- wurtz-kesterite Li2CoSnS4: r²SCAN electron density of states mass 2.8 m_e, effective density of conduction states at 300 K 1.2e+20 per cm³, distance to the next conduction band of its spin 0.10 eV, hole mass 7.2 m_e, hole density of states mass 5.7 m_e, effective density of valence states at 300 K 3.4e+20 per cm³